Crystal  Symmetry  Functional  Calculated band gap [eV]
HfRuSi (hafnium ruthenium silicide)  P6̄2m  SCAN  0.00